First-principles data

ωB97M-V//ωB97X-D3(BJ) gives the gas-phase dissociation Ta(tBu)F4⁺ → TaF4 + tBu⁺ (remark: not checked against measurements) a dissociation energy at 0 K of 0.52 eV.
ωB97M-V//ωB97X-D3(BJ) gives gaseous Ta(NMe2)2 (name: bis(dimethylamido)tantalum) a Ta 5d share of the extra electron's orbital in the relaxed anion of 94 % and a root-mean-square radius of the extra electron's orbital in the relaxed anion of 1.5 Å.
r²SCAN+rVV10 predicts that a Si dangling bond (backed by three Si, a centre of the Pb family) near the interface of nitrided-SiO2/Si(001) (1.0 Å into the Si from interface 1, total charge 0, reaction: Si• + H2 → Si-H + H) (remark: one path at one site in one model; the released atom ends up bonded, not free; the same calculation in HSE06 missed its lab check) has an energy of the initial state relative to the neutral dangling bond alone and H2 in the gas of 0.68 eV, an energy of the transition state relative to the neutral dangling bond alone and H2 in the gas of 0.92 eV, an energy of the final state relative to the neutral dangling bond alone and H2 in the gas of 0.66 eV and a reaction energy from separated reactants to separated products of 1.41 eV.
scalar-relativistic r²SCAN predicts that a free pair of neutral sodium and sulfur atoms (most stable electronic state found, E = 0 for the dissociated atoms) (remark: not checked against measurements) has an interaction energy (0.4 Å apart) of 849.9 eV, an interaction energy (0.45 Å apart) of 651.8 eV, an interaction energy (0.5 Å apart) of 502.6 eV, an interaction energy (0.6 Å apart) of 283.5 eV, an interaction energy (0.7 Å apart) of 163.9 eV and an interaction energy (0.8 Å apart) of 99.16 eV.
PBEsol ΔSCF on r²SCAN+rVV10 geometries gives a Hf atom (in C9H24HfN3; bonded to 3 N, and to 3 O of the surface) of the adsorbed product of the step Hf(NEtMe)4 → Hf(NEtMe)3* + NEtMe* on pristine (0001) facet of α-phase Al2O3 (surface concentration Γ = 0.73 nm⁻²) (remark: its lab check passed, but had no case like this; its calibration, in a metal, may not carry over; the product may have lower forms; less sure, as electrons probably drifted into a level that the hole pulls down; less sure for a transition metal in a compound) a core-level Hf 4f7/2 binding energy (from the vacuum level of the adsorbate-free surface, calibrated to one measured line) of 21.33 eV.
optB88-vdW//r²SCAN+rVV10 gives the reaction O-H* + Ru(tmm)(CO)3 → O-Ru(CO)3(tmm·H)* (Ru(tmm)(CO)3 = tricarbonyl(trimethylenemethane)ruthenium) at a full inhibitor layer of butyltrihydroxysilane (bound by Si(nBu)(OH)3 → SiC4H11O3* + H*; 2.8 per nm²), less one molecule per cell, on methylated a-SiO2 (SiOCH model) with 2.8 Si-CH3 and 1.4 OH per nm² (surface cell area 1.45 nm²) (remark: not checked against measurements; a higher saddle may lie on the way; a surface atom is drawn up, over an unknown barrier; an unconfirmed saddle; one patch of a glass that a learned potential made; the slab may have a lower form) a transition-state energy (relative to the separated reactants) of 0.73 eV, an activation barrier (from the adsorbed state) of 1.73 eV and a shift of the transition-state energy by the inhibitor (inhibited less uninhibited surface, each at its best site) of 0.51 eV.
LAK ΔSCF on r²SCAN geometries predicts that a Ga atom (neighbours O at 1.80, 1.83, 1.93 and 1.96 Å; nearest metal Ga at 2.91 Å; 2.04 Å from the defect) at an O vacancy (charge +2; the missing O was bonded to 3 Ga; nearest metals Ga at 2.0 Å, Ga at 2.2 Å, Ga at 2.3 Å, Ga at 3.2 Å and Ga at 3.9 Å) in In-Ga-O in the amorphous phase (In:Ga at. ratio 1:5) (remark: not checked against measurements; a learned potential made the glass; without the cell's charged background, about 0.2 eV higher per unit of positive charge) has a core-level Ga 2p binding-energy shift (relative to its element's mean in the defect-free film) of 0.61 eV.
scalar-relativistic Hartree-Fock predicts that a free pair of neutral antimony and bismuth atoms (most stable electronic state found, E = 0 for the dissociated atoms) (remark: not checked against measurements) has an interaction energy (0.4 Å apart) of 9106.0 eV, an interaction energy (0.45 Å apart) of 6414.5 eV, an interaction energy (0.5 Å apart) of 4680.2 eV, an interaction energy (0.6 Å apart) of 2655.1 eV, an interaction energy (0.7 Å apart) of 1556.3 eV and an interaction energy (0.8 Å apart) of 952.2 eV.
scalar-relativistic ωB97M-V gives a free pair of neutral copper and xenon atoms (most stable electronic state found, E = 0 for the dissociated atoms) (remark: not checked against measurements) an interaction energy (1.3 Å apart) of 43.40 eV, an interaction energy (1.4 Å apart) of 28.48 eV, an interaction energy (1.5 Å apart) of 18.70 eV, an interaction energy (1.6 Å apart) of 12.24 eV, an interaction energy (1.8 Å apart) of 5.121 eV and an interaction energy (2 Å apart) of 2.066 eV.
B2GP-PLYP-D3(BJ)//ωB97X-D3(BJ) gives the gas-phase ion-pair process e⁻ + HfF2(OH) → HfF2⁺ + OH⁻ + e⁻ (remark: not checked against measurements) a thermochemical threshold energy at 0 K of 11.51 eV.
r²SCAN+rVV10 predicts that a Si atom (bonded to O and 3 C) of intact adsorbed SiMe3(OMe) on bare Ru(0001) slab (surface concentration Γ = 0.99 nm⁻²) has a bond length Si-O of 1.70 Å, a shortest bond length Si-C of 1.85 Å, a longest bond length Si-C of 1.87 Å and a height above the adsorbate-free surface's top heavy atom of 3.5 Å.
RPBE ΔSCF on r²SCAN+rVV10 geometries predicts that a C atom (bonded to H, O and 2 C) of intact adsorbed AlMe2(OiPr) on bare C54-phase TiSi2(001) (surface concentration Γ = 0.64 nm⁻²) (remark: its lab check passed, but had no case like this; the thin slab distorts; the surface is metastable, as it has a lower form; a bond of the surface opens) has a core-level C 1s binding energy (from the Fermi level, calibrated to one measured line) of 286.86 eV.